Simulation summary

| Formula | Symmetry | Functional | Result |
|---|---|---|---|
| Ni$_2$ZnZr$_3$ | Fd$\bar{3}$m | DFT-PBE | maximum spin magnetic moment on a single atom 0.000 Bohr magnetons |
| Fe2CoNi | Pmma | DFT-PBEsol | magnetic moment 1.7 μB per atom |